DFT-PBEsol predicts that Ti₅Ni₂RhRu₂ (space group R3̄m, rhombohedral) has a density of states within about 0.2 eV of the Fermi level of 0.960 states/eV per atom. OFR2 predicts that CoIr₅ (space group Amm2, orthorhombic) (spins up-up-down-down) has a magnetic moment of 0.0 μB/atom. PET-OMat-S (machine-learned potential) gives CoMn₄Nb₅ (space group P4/mmm, tetragonal) (remark: without LO-TO splitting) a highest zone-center phonon of 278 cm-1. DFT-PBEsol gives ordered GeS₀.₂₅Se₀.₅Te₀.₂₅ (space group P4/mmm, tetragonal) a lowest optical phonon at the zone centre (negative if imaginary) of -116.1 cm⁻¹. DFT-PBEsol gives Pt₆CrY (space group P4/mmm, tetragonal) a bulk modulus of 222 GPa. r2SCAN+rVV10 gives Pt₂VSSe₅ (space group P3m1, trigonal) (spins alternating (0001) planes) (remark: doubtful: it includes the strain energy of another functional's geometry) an energy relative to the ferromagnetic start of 0.17 meV per V atom. rev-vdW-DF2 gives IrTe₆I₃ (space group R3̄c, rhombohedral) a volume of 34 Å³/atom. DFT-PBEsol gives BaGa4O7 (space group Pmn21) a hole mass (harmonic mean over directions) of 2.528 m_e. rMS-RPBEl predicts that Nb8Mn (space group I4/mmm) has a density of states within about 0.2 eV of the Fermi level of 1.167 states/eV per atom. PET-MAD-S 1.6 (machine-learned potential) predicts that B7AlAs2Sb6 (space group Pm) has an elastic Debye temperature of 450.2 K. PET-MAD-S 1.6 (machine-learned potential) gives Sn₂KAs₂ (space group R3̄m, rhombohedral) (remark: without LO-TO splitting) a highest zone-center phonon of 203 cm-1. DFT-PBEsol predicts that an ultrathin sheet of copper(II) chloride (+1.2% uniaxial strain in its plane, at right angles to a shortest lattice vector) has an ionization potential of 6.4 eV.